compound	space group	case	functional	result
As₄Se₂S₃	No. 15	uniaxial ε_[100] = -3.6%, ε⊥ = 0	DFT (LDA)	calculated energy band gap 0.44 eV
cubic perovskite BaNbO₃	No. 221	under biaxial strain of -0.5% in the (111) plane	rSCAN	DOS within ~0.2 eV of EF 0.250 states/eV per atom
NaCdCO₃F	No. 187	-	DFT (r2SCAN)	atomic volume 13.1 A^3/atom
Ta₆CrMo₅	No. 71	-	DFT (r2SCAN)	distance from Cr to its farthest first-shell neighbor 2.753 Å